DFT results

Q: What does SevenNet-l3i5 (machine-learned potential) give for Pr2O2S (P-3m1)?
A: The cell volume per atom is 19.3 Å^3/atom.

Q: What does PBEsol give for BaSrMg2In6 (C222)?
A: The N(E) within ~0.2 eV of E_F is 0.292 states/eV per atom.

Task: estimate the WC result for CaLa2MnO6 (No. 148).
Answer: magnetic moment 0.30 μB per atom

Q: What does PBEsol give for Rb2AgCl (Cmcm)?
A: The cell volume per atom is 37.4 Å^3/atom.

Q: What does LC-ωPBE give for Zr2RuNiBi2 (No. 122)?
A: The C33 is 278.0 GPa, the C44 is 77.70 GPa, the Poisson's ratio (Voigt–Reuss–Hill average) is 0.278, the v_L (polycrystal) is 5.062 km s⁻¹, the polycrystalline transverse sound velocity is 2.808 km s⁻¹ and the Θ_D (elastic) is 342.3 K.

Q: What does HSE06 give for SrTaF7 (No. 11)?
A: The calculated bandgap is 7.83 eV.

Q: What does OFR2 give for Hf3In5 (Pmmm) (remark: doubtful: it includes the strain energy of another functional's geometry)?
A: The E_f is -0.21 eV atom⁻¹.

Q: What does WC give for Hg5ZnSe5Te (No. 25)?
A: The calculated bandgap is 0.00 eV.

Q: What does SG4 give for Sc3NiGa3Ge2 (No. 189)?
A: The cell volume per atom is 16.5 Å^3/atom.

Q: What does AM05 give for RuAl4Ni5 (P3m1) (on the lattice of RuCo4Ni5)?
A: The magnetic moment is 0.16 μB per atom.

Q: What does rev-vdW-DF2 give for VSe2 (No. 186)?
A: The E_f is -0.72 eV atom⁻¹.

Task: estimate the PET-OMat-S (machine-learned potential) result for Ti2Ag2CoCuAl2 (No. 115).
Answer: C44 58.76 GPa, Poisson's ratio (Voigt–Reuss–Hill average) 0.385, v_L (polycrystal) 5.037 km s⁻¹, polycrystalline transverse sound velocity 2.181 km s⁻¹ and Θ_D (elastic) 297.9 K

Task: estimate the PBEsol result for NaCaIrH6 (P4/nmm).
Answer: incompressibility 39 GPa

Task: estimate the r2SCAN+rVV10 result for Al2PN (No. 38).
Answer: calculated bandgap 0.59 eV

Q: What does PET-OMat-S (machine-learned potential) give for LiSc4Ru2 (R-3m)?
A: The cell volume per atom is 19.0 Å^3/atom.

Q: What does r2SCAN+rVV10 give for TaCo3 (No. 59)?
A: The N(E) within ~0.2 eV of E_F is 0.722 states/eV per atom, the degree of spin polarisation around E_F is -49.49 % and the largest single-site spin moment (m_max) is 1.476 μ_B.